A substitutional Be impurity at the B site in cubic boron arsenide (1×10²⁰ cm⁻³ of defects in the -1 charge state, neglecting phonon-carrier scattering) was studied in HSE06 (partly with r2SCAN force constants) + T-matrix and Boltzmann transport (remark: the same calculation in r2SCAN missed its lab check on dopants that give free carriers), where its lattice thermal conductivity κ<sub>L</sub> at 300 K in the mass-only approximation for defect scattering equals 1610 W/m-K and its κ<sub>L</sub> (300 K, defect IFC perturbation only) equals 313 W/m-K.
Within HSE06 (partly with r2SCAN force constants) + T-matrix and Boltzmann transport, the Li interstitial in β-gallium oxide (charge state +1, free-carrier scattering neglected, defect concentration 1 × 10²⁰ cm⁻³, directionally averaged) (remark: the same calculation in r2SCAN missed its lab check on dopants that give free carriers; the defect's scattering is probably a little low) is found to have a lattice contribution to thermal conductivity at 300 K including boundary scattering with L<sub>b</sub> = 20 nm of 5.13 W/m-K, a lattice contribution to thermal conductivity at 300 K including boundary scattering with L<sub>b</sub> = 100 nm of 7.99 W/m-K and a lattice contribution to thermal conductivity at 300 K including boundary scattering with L<sub>b</sub> = 1000 nm of 11.9 W/m-K.
Within r2SCAN + T-matrix and Boltzmann transport, the Si interstitial in wurtzite aluminum nitride (1×10²⁰ cm⁻³ of defects in the +4 charge state, neglecting phonon-carrier scattering) (remark: this method missed its lab check on dopants that give free carriers; the defect's scattering is probably a little low; rough, as an atom is too loosely held to be harmonic) is found to have a κ<sub>lat</sub> perpendicular to c at 300 K of 111 W/m-K and a lattice thermal conductivity along the c axis at 300 K of 99.8 W/m-K.
Within PBEsol (partly with r2SCAN force constants) + T-matrix and Boltzmann transport, a substitutional Ge impurity at the Al site in α-alumina [R-3c] (charge state +1, free-carrier scattering neglected, defect concentration 1 × 10²⁰ cm⁻³, directionally averaged) (remark: the same calculation in r2SCAN missed its lab check on dopants that give free carriers) is found to have a lattice thermal conductivity κ<sub>L</sub> at 300 K in the mass-only approximation for defect scattering of 31.6 W/m-K.
Within PBEsol (partly with r2SCAN force constants) + T-matrix and Boltzmann transport, a substitutional N impurity at the C site in 4H-silicon carbide (polytype 4H, site C_h, q = +1, N<sub>def</sub> = 1E20 cm^-3, carrier scattering excluded, direction-averaged) (remark: the same calculation in r2SCAN missed its lab check on dopants that give free carriers; the defect's scattering is probably a little low) is found to have a κ<sub>L</sub> (300 K, defect IFC perturbation only) of 412 W/m-K.
Within r2SCAN + T-matrix and Boltzmann transport, Cu at a substitutional site in carbon [Fd-3m] (q = -1, 2 unpaired spins, without phonon-carrier scattering) (remark: this method missed its lab check on dopants that give free carriers; leaves out scattering by the defect's spin or reorientation; rough, as it's largely extrapolated to long waves; rough, as its spin state depends on the k-points) is found to have a lattice part of the thermal conductivity at 300 K with 1 × 10²¹ defects per cm³ of 120 W/m-K.
Interstitial C in BN [F-43m] (charge +1, 1 unpaired electron, no free-carrier scattering, 1e20 defects/cm³) was studied in PBEsol (partly with r2SCAN force constants) + T-matrix and Boltzmann transport (remark: the same calculation in r2SCAN missed its lab check on dopants that give free carriers; the defect's scattering is probably a little low; leaves out scattering by the defect's spin or reorientation; from a small supercell, whose images affect the defect strongly), where its lattice contribution to thermal conductivity at 300 K including boundary scattering with L<sub>b</sub> = 20 nm equals 54.8 W/m-K, its lattice contribution to thermal conductivity at 300 K including boundary scattering with L<sub>b</sub> = 100 nm equals 126 W/m-K and its lattice contribution to thermal conductivity at 300 K including boundary scattering with L<sub>b</sub> = 1000 nm equals 225 W/m-K.
A substitutional Be impurity at the Zn site in zincite (zinc oxide) (neutral defects, 1 × 10²⁰ cm⁻³, directionally averaged) was studied in PBEsol (partly with r2SCAN force constants) + T-matrix and Boltzmann transport (remark: the same calculation in r2SCAN missed its lab check), where its lattice thermal conductivity κ<sub>L</sub> at 300 K in the mass-only approximation for defect scattering equals 41.1 W/m-K and its κ<sub>L</sub> (300 K, defect IFC perturbation only) equals 40.3 W/m-K.
Within HSE06 (partly with r2SCAN force constants) + T-matrix and Boltzmann transport, Ti at a substitutional site in diamond cubic silicon (1 × 10²⁰ neutral defects per cubic centimeter) (remark: the same calculation in r2SCAN missed its lab check; from a small supercell, whose images affect the defect strongly) is found to have a lattice thermal conductivity κ<sub>L</sub> at 300 K in the mass-only approximation for defect scattering of 145 W/m-K and a κ<sub>L</sub> (300 K, defect IFC perturbation only) of 83.3 W/m-K.
In on B's site in zinc-blende BP [F-43m] (neutral, 1e20 defects/cm³) was studied in PBEsol (partly with r2SCAN force constants) + T-matrix and Boltzmann transport (remark: the same calculation in r2SCAN missed its lab check; from a small supercell, whose images affect the defect strongly), where its lattice contribution to thermal conductivity at 300 K including boundary scattering with L<sub>b</sub> = 20 nm equals 25.7 W/m-K, its lattice contribution to thermal conductivity at 300 K including boundary scattering with L<sub>b</sub> = 100 nm equals 55.7 W/m-K and its lattice contribution to thermal conductivity at 300 K including boundary scattering with L<sub>b</sub> = 1000 nm equals 88.1 W/m-K.
A substitutional Au impurity at the Si site in β-silicon nitride (charge state -3, off-center Au, phonon-carrier scattering neglected, directionally averaged) was studied in PBEsol (partly with r2SCAN force constants) + T-matrix and Boltzmann transport (remark: the same calculation in r2SCAN missed its lab check on dopants that give free carriers; the defect's scattering is probably a little low; this method makes the pure crystal's conductivity far too high), where its lattice thermal conductivity κ<sub>L</sub> (300 K, 1e17 defects/cm³) equals 161 W/m-K, its lattice thermal conductivity at 300 K for a defect concentration of 1 × 10¹⁸ cm⁻³ equals 150 W/m-K, its phonon thermal conductivity at 300 K and a defect density of 1 × 10¹⁹ cm⁻³ equals 99.7 W/m-K and its phonon thermal conductivity at 300 K and a defect density of 1 × 10²⁰ cm⁻³ equals 34.6 W/m-K.
Within HSE06 (partly with r2SCAN force constants) + T-matrix and Boltzmann transport, N on O's site in MgO [Fm-3m] (charge +1, 2 unpaired electrons, no free-carrier scattering, 1e20 defects/cm³) (remark: the same calculation in r2SCAN missed its lab check on dopants that give free carriers; the defect's scattering is probably a little low; leaves out scattering by the defect's spin or reorientation) is found to have a lattice contribution to thermal conductivity at 300 K including boundary scattering with L<sub>b</sub> = 20 nm of 16.7 W/m-K, a lattice contribution to thermal conductivity at 300 K including boundary scattering with L<sub>b</sub> = 100 nm of 25.6 W/m-K and a lattice contribution to thermal conductivity at 300 K including boundary scattering with L<sub>b</sub> = 1000 nm of 33.9 W/m-K.
Within r2SCAN + T-matrix and Boltzmann transport, a substitutional Fe impurity at the In site in indium gallium zinc oxide [R3m] (ordered configuration, +2 charge state, 3 unpaired spins, carrier scattering excluded, defect density 1e20 cm⁻³) (remark: this method missed its lab check on dopants that give free carriers; the defect's scattering is probably a little low; leaves out scattering by the defect's spin or reorientation; the change in the bonds probably reaches beyond the atoms calculated; the real, disordered material conducts heat much less well) is found to have a κ<sub>lat</sub> perpendicular to c at 300 K of 21.5 W/m-K and a lattice thermal conductivity along the c axis at 300 K of 17.0 W/m-K.
C on As's site in zinc-blende GaAs [F-43m] (charge -1, no free-carrier scattering, 1e20 defects/cm³) was studied in HSE06 (partly with r2SCAN force constants) + T-matrix and Boltzmann transport (remark: the same calculation in r2SCAN missed its lab check on dopants that give free carriers; the defect's scattering is probably a little low), where its κ<sub>L</sub> (300 K, defect IFC perturbation only) equals 35.4 W/m-K.
Within HSE06 (partly with r2SCAN force constants) + T-matrix and Boltzmann transport, a substitutional Cl impurity at the O site in bixbyite indium oxide [Ia-3] (1×10²⁰ cm⁻³ of defects in the +1 charge state, neglecting phonon-carrier scattering) (remark: the same calculation in r2SCAN missed its lab check on dopants that give free carriers) is found to have a lattice thermal conductivity κ<sub>L</sub> at 300 K in the mass-only approximation for defect scattering of 12.7 W/m-K.
O on P's site in zinc-blende GaP [F-43m] (charge -1, no free-carrier scattering) was studied in PBEsol (partly with r2SCAN force constants) + T-matrix and Boltzmann transport (remark: the same calculation in r2SCAN missed its lab check on dopants that give free carriers; the defect's scattering is probably a little low; from a small supercell, whose images affect the defect strongly), where its lattice thermal conductivity κ<sub>L</sub> (300 K, 1e17 defects/cm³) equals 96.6 W/m-K, its lattice thermal conductivity at 300 K for a defect concentration of 1 × 10¹⁸ cm⁻³ equals 93.5 W/m-K, its phonon thermal conductivity at 300 K and a defect density of 1 × 10¹⁹ cm⁻³ equals 75.3 W/m-K, its phonon thermal conductivity at 300 K and a defect density of 1 × 10²⁰ cm⁻³ equals 40.6 W/m-K and its lattice part of the thermal conductivity at 300 K with 1 × 10²¹ defects per cm³ equals 16.7 W/m-K.
A substitutional As impurity at the Al site in zinc-blende aluminum phosphide [F-43m] (1×10²⁰ cm⁻³ of defects in the +2 charge state, neglecting phonon-carrier scattering) was studied in HSE06 (partly with r2SCAN force constants) + T-matrix and Boltzmann transport (remark: the same calculation in r2SCAN missed its lab check on dopants that give free carriers; the defect's scattering is probably a little low), where its κ<sub>L</sub> (300 K, defect IFC perturbation only) equals 82.2 W/m-K.
Within PBEsol (partly with r2SCAN force constants) + T-matrix and Boltzmann transport, P on Sb's site in AlSb [F-43m] (neutral, 1e20 defects/cm³) (remark: the same calculation in r2SCAN missed its lab check) is found to have a lattice thermal conductivity κ<sub>L</sub> at 300 K in the mass-only approximation for defect scattering of 27.9 W/m-K and a κ<sub>L</sub> (300 K, defect IFC perturbation only) of 33.8 W/m-K.
Interstitial Al in zinc-blende GeSi [F-43m] (ordered model, charge +1, no free-carrier scattering, 1e20 defects/cm³) was studied in PBEsol (partly with r2SCAN force constants) + T-matrix and Boltzmann transport (remark: the same calculation in r2SCAN missed its lab check on dopants that give free carriers; from a small supercell, whose images affect the defect strongly; the real, disordered material conducts heat much less well), where its κ<sub>lat</sub> at 300 K with defect-induced IFC changes alone (defect mass set to zero) equals 69.8 W/m-K.
Within PBEsol (partly with r2SCAN force constants) + T-matrix and Boltzmann transport, Hf on In's site in zinc-blende InAs [F-43m] (charge +1, no free-carrier scattering) (remark: the same calculation in r2SCAN missed its lab check on dopants that give free carriers; the defect's scattering is probably a little low; the host's gap nearly or wholly closes in this functional) is found to have a lattice thermal conductivity κ<sub>L</sub> (300 K, 1e17 defects/cm³) of 20.8 W/m-K, a lattice thermal conductivity at 300 K for a defect concentration of 1 × 10¹⁸ cm⁻³ of 20.6 W/m-K, a phonon thermal conductivity at 300 K and a defect density of 1 × 10¹⁹ cm⁻³ of 19.0 W/m-K, a phonon thermal conductivity at 300 K and a defect density of 1 × 10²⁰ cm⁻³ of 12.7 W/m-K and a lattice part of the thermal conductivity at 300 K with 1 × 10²¹ defects per cm³ of 5.76 W/m-K.
B on P's site in zinc-blende InP [F-43m] (charge -2, no free-carrier scattering, 1e20 defects/cm³) was studied in PBEsol (partly with r2SCAN force constants) + T-matrix and Boltzmann transport (remark: the same calculation in r2SCAN missed its lab check on dopants that give free carriers), where its lattice thermal conductivity κ<sub>L</sub> at 300 K in the mass-only approximation for defect scattering equals 48.0 W/m-K.